Calculated properties

According to hybrid DFT (HSE06), Si_B–V_B in c-boron nitride (charge 0, spin 1, about Cs symmetry, nucleus: B with 4 N at 1.52 to 1.58 Å, 1.52 Å from the atom with the most spin) (remark: in a test radical the isotropic part was over 25% off the all-electron value) has an isotropic hyperfine parameter a for ¹¹B of -10.0 MHz and an A_dip(¹¹B) (A∥ = A_iso + 2A_dip) of 1.42 MHz.